Simulation summary

crystal; symmetry; case; method; decrease in kink formation energy upon structural relaxation [meV]; excess broken bonds per kink over a straight step (bond length ≤ 3.28 Å)
W; Im-3m; kink in the step along [001] on the (110) surface, unreconstructed, from the vicinal (10 5 -1) surface with kinks 7.9 Å apart and terraces 6.7 Å wide; PBEsol; 62; 1